DFT results

Nb$_{4}$SnC$_{2}$As (space group P$\bar{6}$m2); r2SCAN; Fermi-level density of states: 0.46 per eV per atom
NpBe$_{13}$ (space group Fm$\bar{3}$c); r2SCAN; Fermi-level density of states: 0.17 per eV per atom